1. Rb₂Sn₂O₃ (R3̄m): the study of doping limits (r2SCAN, against HSE06's band edges) n-type pinning energy below the CBM -0.07 eV
2. Zn5Te4S (Imm2): the study of doping limits (r2SCAN+rVV10, against HSE06's band edges) n-type pinning energy below the CBM 0.34 eV, lowest Fermi level attainable by p-type doping, referenced to the VBM -0.70 eV, min(n-type doping limit below CBM, p-type doping limit above VBM) -0.70 eV